{"formula": "the reaction BH2N(CH3)2* → N(CH3)2* + BH2* on Mo(111)", "xc": "harmonic transition-state theory on rev-vdW-DF2", "remark": "this method missed its lab check on barriers", "base-10 logarithm of the forward reaction rate constant in s⁻¹ at 200 °C": 8.0, "base-10 logarithm of the forward reaction rate constant in s⁻¹ at 300 °C": 9.0, "base-10 logarithm of the forward reaction rate constant in s⁻¹ at 400 °C": 9.7, "lg(k_rev/s⁻¹) at 300 °C, site-normalised, unit coverages": 5.1, "log10 of the reactive sticking probability at 300 °C": 0.0}
{"formula": "breakdown of CH3NH2 already adsorbed on ruthenium (10-11) into CH3* and NH2*", "xc": "harmonic transition-state theory on RPBE//rev-vdW-DF2", "base-10 logarithm of the forward reaction rate constant in s⁻¹ at 200 °C": -5.5, "base-10 logarithm of the forward reaction rate constant in s⁻¹ at 300 °C": -2.3, "base-10 logarithm of the forward reaction rate constant in s⁻¹ at 400 °C": 0.0, "lg(k_rev/s⁻¹) at 300 °C, site-normalised, unit coverages": -7.1, "log10 of the reactive sticking probability at 300 °C": -12.9}
{"formula": "reaction Rh(acac)(CO)2* + O* → Rh(CO)2* + CH3C(O)2CHC(CH3)O* on Rh(111) precovered with 7.6 O per nm²", "case": "1.57 nm² cell, acac: acetylacetonate", "xc": "harmonic transition-state theory on rev-vdW-DF2", "remark": "this method missed its lab check on clean surfaces' barriers; the layer rearranges into a higher form than its reference, and a lower one may exist; the search may have missed a lower arrangement of the layer; the barrier may be too low, as DFT didn't follow the whole path; DFT didn't follow the whole path; may be too fast, as any rise to the separated fragments isn't counted", "log10 of the forward rate coefficient in s⁻¹ per surface site at 200 °C, for unit coverages of the reactants": -8.4, "log10 of the forward rate coefficient in s⁻¹ per surface site at 300 °C, for unit coverages of the reactants": -4.6, "log10 of the forward rate coefficient in s⁻¹ per surface site at 400 °C, for unit coverages of the reactants": -1.9}
{"formula": "loss of the cyclic CCHCHCHCH ligand from adsorbed Ir(cyclo-CCHCHCHCH) to the Ir(111) surface, leaving Ir*", "xc": "harmonic transition-state theory on RPBE//rev-vdW-DF2", "base-10 logarithm of the forward reaction rate constant in s⁻¹ at 200 °C": 4.5, "base-10 logarithm of the forward reaction rate constant in s⁻¹ at 300 °C": 6.0, "base-10 logarithm of the forward reaction rate constant in s⁻¹ at 400 °C": 7.1, "lg(k_rev/s⁻¹) at 300 °C, site-normalised, unit coverages": 10.8}
{"formula": "CH3CH2CH2CH3(ads) → CH3CH2CH2CH2(ads) + H(ads) on NiSi(010) (Ni/Si termination, b < a < c)", "xc": "harmonic transition-state theory on RPBE//rev-vdW-DF2", "remark": "the reactant is unbound in this method, so this means little", "base-10 logarithm of the forward reaction rate constant in s⁻¹ at 200 °C": -2.9, "base-10 logarithm of the forward reaction rate constant in s⁻¹ at 300 °C": -0.4, "base-10 logarithm of the forward reaction rate constant in s⁻¹ at 400 °C": 1.4}